Simulation summary

1. MgLu2B6 [P6/mmm], P6/mmm order with 33% unlike pairs: MACE-MPA-0 (machine-learned potential) configurational energy relative to the ordered P6/mmm structure containing 67% unlike pairs -9.208 meV per atom